Compound & System & Method & Remark & Result \\
\hline
Mo(110)-(2×1)-O (θ = 1/2, 3-fold hollow sites) & O atom (bonded to N, and to Mo of the surface) of intact adsorbed N2O, adsorption density 0.89 nm⁻² & r²SCAN+rVV10 & at best metastable, as a reacted form is lower & oxygen–nitrogen bond length 1.31 Å; O–Mo bond length to the surface 2.15 Å; height h above the top non-H atom of the adsorbate-free slab 1.1 Å \\
aluminium nitride (AlN) & O at an interstitial site (O_i), Cs geometry, charge q = 0 & PBEsol at r²SCAN's lattice & - & length of the defect's O-N bond 1.465 Å \\